Simulation summary

1. B3PN2 [No. 36]: DFT-PBEsol electron effective mass 0.38 m0
2. Mn3Cd2ZnTe6 [No. 149]: DFT-PBE (remark: not the ground state) volume per atom 26 Å³ per atom
3. rhombohedral Bi2Se3 [No. 166]: DFT-HSE06 computed band gap 0.6 eV [experiment: band gap = 0.3 eV (298 K)]
4. MnNbP [No. 62], (0 1 0) surface, 7.2 Å thick film: DFT-PBE magnetic moment per atom 0.4 μB/atom
5. ZrHfO4 [No. 59], neutral Hf-on-Zr antisite (HfZr), 48-site supercell: DFT-PBEsol computed largest Eg near the Fermi energy 4.212 eV, computed energy gap between occupied and unoccupied states 4.212 eV
6. GaInP2 [No. 156], (11-20) surface, 6.1 Å thick film: DFT-PBEsol (remark: doubtful: it includes the strain energy of another functional's geometry) surface formation energy 0.7 J/m2
7. GeSiO4 [No. 109], (1 1 0) surface, 8.6 Å thick film: HSE06@PBE computed band gap 4.8 eV
8. InSc2N3 [No. 71], (0 0 1) surface, 9.6 Å thick film: DFT-PBEsol mean NN distance 2.135 angstrom, slab thickness between the outermost nuclei 8.037 angstrom, shortest interatomic contact 2.105 angstrom
9. BiGaNiIr [No. 31]: r2SCAN+rVV10 density of states within about 0.2 eV of the Fermi energy 0.487 states/eV per atom
10. Au [No. 139], (0 0 1) surface, 7.2 Å thick film: DFT-PBEsol work function Φ 5.0 eV [experiment: Au (fcc, Fm-3m): work function = 5.47 eV (single crystal, (001) face)]
11. Ruddlesden-Popper SnBa2O4 [No. 139]: DFT-PBEsol computed band gap 2.7 eV
12. ZrHf2S6 [No. 164], As on the S site (AsS) (site 1 of 3), 1 of 24 replaced: r2SCAN+D3(BJ) (remark: doubtful: the moment doesn't fit the electron count, so bands are partly filled on this k-mesh) M_tot per cell 0.750 μ_B, largest atomic spin magnetic moment 0.217 μ_B
13. Ga3In3S2Se4 [No. 8], two-dimensional structure, 1 monolayer: rev-vdW-DF2 ionization potential 6.1 eV
14. VSe [P63/mmc], (11-20) surface, 5.5 Å film: DFT-PBEsol (remark: not the ground state) density of states within about 0.4 eV of the Fermi energy 0.695 states/eV per atom, spin polarization near EF 16.68 %, largest atomic spin magnetic moment 1.535 μ_B
15. alpha-MoB2, (11-20) surface, 4.5 Å thick film: r2SCAN+rVV10 work function Φ 5.3 eV
16. BaSr4Al9 [R-3m]: DFT-PBE density of states within about 0.4 eV of the Fermi energy 0.487 states/eV per atom, mixing enthalpy with respect to R-3m Sr5Al9 and R-3m Ba5Al9 -8.644 meV/atom
17. MoReS4 [Cm], sheet, 2 layers: PBE+D3(BJ) mean NN distance 2.386 angstrom, separation of the outermost nuclei along the surface normal 9.326 angstrom, average layer spacing d_avg 6.032 angstrom
18. CuTa [No. 166]: DFT-PBEsol density of states within about 0.2 eV of the Fermi energy 0.759 states/eV per atom, ⟨vF⟩ 5.311 10⁵ m/s
19. LiHg3 [No. 194], (0001) surface, 7.2 Å thick film: DFT-PBE work function Φ 3.8 eV
20. cubic CdSe [No. 216], (1 1 0) surface, 6.4 Å thick film: PBE+D3(BJ) ionization potential 5.6 eV [experiment: CdSe (wurtzite, P63mc): ionisation energy = 6.62 eV ((110) face, photothreshold)]
21. MgCdS2 [No. 156], Ag on the Cd site (AgCd), 1 of 9 replaced: SevenNet-l3i5 (machine-learned potential) ΔE_sub 1.4 eV
22. BiSbSe3, neutral Se vacancy (VSe) (next to 3 Bi and 3 Sb) in a sheet, 35-atom supercell, elemental reference states: DFT (LDA) E_form 1.8 eV
23. ReTiSi [No. 189], (10-10) surface, 19.5 Å thick film: DFT-PBEsol mean NN distance 2.484 angstrom, slab thickness between the outermost nuclei 17.78 angstrom, shortest interatomic contact 2.388 angstrom
24. La3Si3Sb [No. 187], neutral Si-on-Sb antisite (SiSb), 28-site supercell: DFT-PBE density of states within about 0.4 eV of the Fermi energy 0.469 states/eV per atom